Computed values

compound  space group  theory  result
CdMgSe2  P-4m2  HSE06+D3  magnetic moment 0.00 μB per atom
W2Ti2Pb3O13  Fmm2  hybrid DFT (HSE06)  calculated least direct gap 2.26 eV; calculated band gap with spin-orbit coupling 1.75 eV